DFT results

* RuCo3Ge2Si2 (Cm): MACE-MPA-0 (machine-learned potential) (remark: without LO-TO splitting) highest zone-center phonon 393 cm-1